Calculations on the reaction SiBrI3* → SiBrI2* + I* on Si-terminated C54-TiSi2(111) with harmonic transition-state theory on rev-vdW-DF2 (remark: this method missed its lab check on barriers) yield a log10 kf(200 °C) in s⁻¹ of 11.8, a log10 kf(300 °C) in s⁻¹ of 12.0, a log10 kf(400 °C) in s⁻¹ of 12.1, a lg(k_rev/s⁻¹) at 300 °C, site-normalised, unit coverages of 0.6 and a log10 of the reactive sticking coefficient at 300 °C of -0.1. With r²SCAN+rVV10, we obtain for the reaction O-AlMe(OiPr)* + H2O + H2O → O-Al(OH)(OiPr)* + CH4 + H2O (co-reactant's ligand exchange; following O-H* + AlMe2(OiPr) → O-AlMe(OiPr)* + CH4; the grafted Al is bonded to one O and one OH of the surface) on alpha-cristobalite SiO2 (101) surface, single silanol coverage 4.9 /nm² (1.63 nm² supercell) (remark: not checked against measurements) a joint adsorption energy of the two molecules in the pre-reaction state, bound if negative of -1.66 eV, an energy of reaction between isolated reactants and isolated products of -1.42 eV, a reaction energy ΔE, separated reactants → separated products, at the most favorable site found of -1.51 eV, a reaction energy from separated reactants to adsorbed products, before desorption of -2.18 eV and an E(both gaseous products desorbed) − E(both adsorbed) of 0.76 eV.